DFT results

InGaO3 [Cm], +2% uniaxial strain along [010], other dimensions held by PBE => average distance from each atom to its closest neighbor 1.970 Å, shortest O–X distance (X in the first shell) 1.901 Å, longest O–neighbour distance in the first coordination sphere 2.256 Å
ordered ZnS$_{0.5}$Te$_{0.5}$ [P3m1, trigonal] by GW (G0W0 from PBE) => calculated band gap E$_g$ 1.14 eV; vs lab value: ZnS0.5Te0.5 (alloy): band gap 2.36 eV
W-Cu compound WCu [P4/nmm, tetragonal] by LAK => average DOS within approximately ±0.2 eV of the Fermi level 0.485 states/eV per atom, average electron speed at the Fermi level 4.218 10⁵ m/s
Ga$_3$AsSb$_2$ [I-4m2, tetragonal] by LDA => cell volume per atom 25.8 Å3/atom
Li$_6$BSi$_2$ [P-62m, hexagonal] by revPBE (remark: doubtful) => average DOS within approximately ±0.2 eV of the Fermi level 0.288 states/eV per atom
Ta-Ru-Al compound TaRu$_2$Al [P4/mmm, tetragonal] by PET-OMat-S (machine-learned potential) => ΔE$_f$ -0.65 eV/atom
ordered W$_{0.25}$Mo$_{0.75}$Te$_2$ [Pmm2, orthorhombic], ε$_{biax}$ = -1.6% in the (010) plane by rev-vdW-DF2 => cell volume per atom 24.8 Å3/atom
thallium(III) arsenate [I-4, tetragonal] by PBEsol (remark: without LO-TO splitting) => highest phonon wavenumber at q = 0 (without LO–TO splitting) 789 cm^-1
10H-zinc sulfide by PBEsol => orientationally averaged effective hole mass (harmonic average) 0.388 mₑ; vs lab value: ZnS (phase not stated): hole mass 0.58 m_e
cubic lanthanum oxide [Ia-3, cubic], ε$_{biax}$ = +1.6% in the (111) plane by r2SCAN => calculated minimum direct band gap 4.017 eV; vs lab value: La2O3 (C-form, Ia-3): optical gap 5.6 eV (film, onset of strong absorption, UV absorption edge)
Al4N3P [Pm], +1.5% biaxial strain in the (001) plane by PET-MAD-S 1.6 (machine-learned potential) => cell volume per atom 12.7 Å3/atom
HfZrCN [P3m1, trigonal], -2.4% [1-100] uniaxial strain by r2SCAN => lattice parameter a 3.154 Å, c-axis lattice parameter 5.545 Å, density ρ 10.12 g/cc, average distance from each atom to its closest neighbor 2.262 Å, shortest C–X distance (X in the first shell) 2.255 Å, longest C–neighbour distance in the first coordination sphere 2.304 Å
HfZrSnS6 [P3m1], +2% biaxial strain in the (0001) plane by PBE+D3(BJ) => calculated band gap E$_g$ 0.81 eV
Mn-Fe-Co compound MnFeCo$_6$ [P4/mmm, tetragonal], -2.4% [110] uniaxial strain, lateral dimensions fixed by LDA => average distance from each atom to its closest neighbor 2.340 Å, shortest Fe–X distance (X in the first shell) 2.340 Å, longest Fe–neighbour distance in the first coordination sphere 2.398 Å
willemite-II silicon nitride [I-43d, cubic] by PBE => ΔE$_f$ -0.91 eV/atom; vs lab value: Si3N4 (phase not stated): formation enthalpy -787.8 kJ/mol (298.15 K)
HfWV$_2$O$_8$ (hafnium tungsten vanadium oxide) [Cmm2, orthorhombic] by PBEsol => average DOS within approximately ±0.4 eV of the Fermi level 0.377 states/eV per atom, spin polarisation in the vicinity of the Fermi level 57.41 %, max. atomic spin moment m$_s$ 1.311 μ_B
ScBAs$_2$ [Cm, monoclinic], ε$_{biax}$ = +3% in the (001) plane by PET-MAD-S 1.6 (machine-learned potential) => cell volume per atom 18.3 Å3/atom
WReS4, sheet, +2% uniaxial strain along a shortest lattice vector, other dimensions held by r2SCAN => average DOS within approximately ±0.2 eV of the Fermi level 0.425 states/eV per atom, total energy per atom referenced to zero strain 0.870 meV per atom, σ$_{2D}$ (uniaxial, tensile positive) 1.248 N/m
ordered W$_{0.5}$Mo$_{0.5}$O$_3$ [P4/mmm, tetragonal] by SevenNet-l3i5 (machine-learned potential) => lowest zone-centre optic mode frequency (negative when imaginary) -283.2 cm^-1
ordered PbSe$_{0.6}$Te$_{0.4}$ [C2/m, monoclinic] by rev-vdW-DF2 => cell volume per atom 32.7 Å3/atom
YNi$_4$Si$_2$ (yttrium nickel silicide) [P4$_2$/mnm, tetragonal] by PBE => cell volume per atom 13.4 Å3/atom
gallium(II) sulfide, atomically thin sheet by PBE => VBM depth below vacuum 6.03 eV
InGaAlN$_3$ (indium gallium aluminum nitride) [Imm2, orthorhombic], ε$_{biax}$ = +1.2% in the (001) plane by PET-OMat-S (machine-learned potential) => cell volume per atom 12.8 Å3/atom
Mn$_3$RhN (manganese rhodium nitride) [Pm-3m, cubic] by PBE (remark: doubtful) => average DOS within approximately ±0.2 eV of the Fermi level 1.347 states/eV per atom